First-principles data

Task: estimate the r²SCAN with HSE06 band edges result for Al3Hf on amorphous HfO2 (remark: a learned potential made the glass; doubtful).
Answer: hole barrier 4.36 eV